hafnium zinc silicide HfZnSi in Pnma, (112) slab
functional: r2SCAN
WF: 4.32 eV

tantalum niobium sulfide TaNb<sub>4</sub>S<sub>4</sub> in I4/m, (130) slab
functional: PBEsol
WF: 3.81 eV